Calculated properties

Zr6Se3S (Amm2) was studied in HSE06, where its formation energy referenced to the I4/mmm phases of Zr$_3$Se$_2$ and Zr$_3$S$_2$ equals 8.381 meV/atom.

The neutral Po vacancy (V$_{\mathrm{Po}}$) (1-fold site) in PoS (P1, triclinic) (in the sulfur-rich limit, using a cell of 24 atoms) was studied in optPBE-vdW (remark: doubtful: it includes the strain energy of another functional's geometry), where its formation energy E$_f$ equals 1.15 eV.

Within r²SCAN, Ag substituting for K (site 1 of 2) in K2PbZrSe4 (P2/m) (1 in 8) is found to have a unit cell dimension a of 7.504 Å, a b lattice parameter of 4.124 Å, a c lattice constant of 7.842 Å, a mean dopant-site bond length (CN = 6) of 3.001 Å and a change in average atomic volume of -0.042 %.

Substitutional Zn on the Hg site (Zn$_{\mathrm{Hg}}$) in a sheet of ordered Cd$_{0.5}$Hg$_{0.5}$Te (1/8 substitution) was studied in PBEsol, where its E$_{vac}$ − E$_{VBM}$ equals 5.45 eV.

Within HSE06, a HfZr$_2$Rh$_3$(001) slab (Immm, orthorhombic) (slab thickness = 14.9 Å) is found to have a calculated E$_{gap}$ of 0.00 eV.

Within PET-OMat-S (machine-learned potential), MgAg$_4$Al$_2$ (R$\bar{3}$m, rhombohedral) is found to have a Hill-averaged shear modulus G$_H$ of 27.99 GPa, a VRH Young's modulus of 74.36 GPa, a C11 of 127.4 GPa, a C12 of 56.62 GPa, a C13 of 43.79 GPa and a C33 of 111.1 GPa.

The neutral Ni vacancy (V$_{\mathrm{Ni}}$) (14-fold site) in SrNi$_6$P$_2$ (P4/mmm, tetragonal) (36-atom simulation cell) was studied in r²SCAN, where its density of electronic states g(E) within roughly 0.4 eV on either side of the Fermi level equals 0.886 states/eV per atom, its spin polarization near the Fermi level equals -28.07 % and its max. atomic spin moment m$_s$ equals 0.807 μ_B.

a cubic BAs(110) slab (slab thickness = 16.9 Å) was studied in PET-OMAD-S (machine-learned potential), where its E$_{surf}$ equals 1.62 J/m².